DFT results

Ag1 Ge2 In1 O6 (R3̄) by PBE+D3(BJ) (remark: doubtful) -> directional harmonic mean hole mass ⟨1/m_h*⟩⁻¹ 2.527 m0
N2 O3 Rb2 S3 (Pm) by AM05 (remark: doubtful) -> directional harmonic mean hole mass ⟨1/m_h*⟩⁻¹ 5.657 m0
ordered Hf₀.₂₅Zr₀.₂₅Ti₀.₅O₂ (P422) by r2SCAN+rVV10 (remark: doubtful) -> directional harmonic mean hole mass ⟨1/m_h*⟩⁻¹ 2.677 m0
beta-GaS (P63/mmc), sheet, 2 layers by LDA -> directional harmonic mean hole mass ⟨1/m_h*⟩⁻¹ 3.358 m0
Ge1 O4 Zr1 (Cmmm) by GGA-PBEsol -> directional harmonic mean hole mass ⟨1/m_h*⟩⁻¹ 1.661 m0, Voigt–Reuss–Hill shear modulus 107.5 GPa, E_VRH 277.0 GPa
Cl4 Ti1 (P2/c) by vdW-DF-cx (remark: doubtful) -> directional harmonic mean hole mass ⟨1/m_h*⟩⁻¹ 2.032 m0
Bi1 Sb1 Se1 Te2 (R3m), atomically thin sheet, 1 layer by r²SCAN -> directional harmonic mean hole mass ⟨1/m_h*⟩⁻¹ 0.290 m0
Al3 As4 Ga1 In2 Sb2 (Cm) by r²SCAN -> directional harmonic mean hole mass ⟨1/m_h*⟩⁻¹ 0.148 m0, mixing energy relative to In₂GaAl₃Sb₆ and In₂GaAl₃As₆ in the Cm structure 13.21 meV/atom
Al4 B1 P5 (Cm) by GGA-PBE -> directional harmonic mean hole mass ⟨1/m_h*⟩⁻¹ 0.336 m0
Cl6 Cs2 Pb1 (I4/mmm) by PBE+D3 (remark: doubtful) -> directional harmonic mean hole mass ⟨1/m_h*⟩⁻¹ 1.707 m0
Ge2 S5 Sb1 Sc1 (P3m1) by rev-vdW-DF2 -> directional harmonic mean hole mass ⟨1/m_h*⟩⁻¹ 1.258 m0
ordered Ni₂Si₀.₅Ge₀.₅O₄ (F4̄3m) by GGA-PBE -> directional harmonic mean hole mass ⟨1/m_h*⟩⁻¹ 1.600 m0, highest spin moment of any atom 1.570 μB, mixing energy relative to Ni₂SiO₄ and Ni₂GeO₄ in the Fd3̄m structure 2.031 meV/atom